Simulation summary

NiAl (R-3m) was studied in optB88-vdW (remark: doubtful: it includes the strain energy of another functional's geometry), where its relative energy E_rel vs. the CsCl-type polymorph equals 257.5 meV atom⁻¹.